[rev-vdW-DF2] HI* → H* + I* on NiSi(111) (Ni/Si-terminated) with 6.0 I/nm² preadsorbed, slab cell with a surface area of 1.16 nm² (remark: this method missed its lab check on clean surfaces' barriers): transition-state level on the energy profile, with the gas-phase reactant as zero = 0.44 eV
[r²SCAN] MgZnO2 (Pmc21) with Nb on 6.25% of the Mg sites (1.3×10²¹ cm⁻³), ordered alloy, periodic array of neutral dopants, at the undoped r2SCAN lattice, no spin-orbit coupling (remark: the same calculation in HSE06 missed its lab check): Burstein–Moss shift ΔE_BM (undoped host, rigid bands, same electron concentration) = 1.109 eV, rigid-band electron optical effective mass of the undoped host at equal carrier density = 0.506 m_e, unscreened plasma energy E_p for an equal density of conduction electrons in the frozen band structure of the undoped crystal = 1.90 eV
[r²SCAN-D4/SMD//B3LYP-D4] scission of the hafnium–oxygen bond of Hf(OH)3-OZr(OH)3, a cluster model of doped or mixed HfO2, by HF in water, microsolvated by 3 additional H2O, etchant at 1 M, associative route (new group binds the metal first), not the lowest identified (remark: this method missed its lab check; the metal has fewer neighbors than in many solids, so may react far more easily than its film; the metal may hold too few waters; ωB97M-V's barriers on metals are below measured ones; forms with a further bridge, which can be much lower, were left out): Gibbs free energy barrier at 25 °C (largest rise from the reactants or any preceding minimum) = 45.5 kJ mol⁻¹
[transition-state theory on RPBE with r²SCAN+rVV10's prefactor] single In atom adsorbed on clean TaC(100) (remark: the same calculation in r2SCAN+rVV10 missed its lab check on barriers): rate constant k_hop(25 °C) per path, easiest direction = 1.9e+09 s⁻¹, rate constant k_hop(100 °C) per path, easiest direction = 6.3e+09 s⁻¹, rate constant k_hop(250 °C) per path, easiest direction = 2.5e+10 s⁻¹
[r²SCAN] baddeleyite-type HfO2, interstitial H adjacent to a Ca dopant on a Hf site (H_i–Ca_Hf), in the q = -1 charge state (remark: such values missed their lab check): initial-state O 1s core-level binding-energy shift relative to the perfect crystal (single atom 3.2 Å from the defect center, lower value of the 2 inequivalent sites at that distance) = -0.49 eV, mean O 1s BE shift vs. defect-free bulk in the initial-state approximation (2 atoms 3.2 Å from the defect centre, higher-valued of 2 groups at this distance) = -0.13 eV, initial-state O 1s core-level binding energy shift relative to the pristine crystal for an atom 3.5 Å from the defect center = -0.11 eV
[HSE] monoclinic (P21/c) HfO2 with Y on 3.12% of the cation sites and P on 3.12% of the cation sites, stress-free, one quasi-random Hf30YPO64 cell (remark: not checked against measurements): calculated E_g (counting any defect levels) = 5.8 eV
[r²SCAN] amorphous indium gallium zinc oxide with an atomic ratio of In:Ga:Zn = 2:3:1, O atom (bonded to 1 In and 2 Ga; 3.77 Å from the defect) at interstitial H (charge +1; as a hydroxyl; nearest metals Ga at 2.4 Å, Ga at 2.5 Å, Ga at 2.9 Å, Ga at 2.9 Å and In at 3.4 Å) (remark: not checked against measurements; a learned potential made the glass; without the cell's charged background, about 0.2 eV higher per unit of positive charge; with the core hole its sign may differ): O 1s binding energy shift without final-state effects, relative to the O average in the defect-free film = 0.34 eV, initial-state chemical shift of the O 1s XPS binding energy from the same atom's defect-free value = -0.06 eV
[r²SCAN] TiSi2 (Fddd, No. 70), additional atom of germanium, in a Si site, the original Si pushed off it: q_Bader(Ge) = -0.62 e, magnetic moment on the Ge atom = 0 Bohr magnetons, trace of the relaxation volume tensor = 20.3 Å^3, shortest Ge-Si interatomic distance = 2.55 Å, shortest Ge-Ti interatomic distance = 2.58 Å